Simulation summary

Calculations on a bilayer with Mo0.5W0.5Se2 on top of PbBi2Te4 with r2SCAN+rVV10 with HSE06 band edges (remark: this method failed a lab check: barrier for holes) yield a hole barrier from the lower sheet into the upper of -0.123 eV.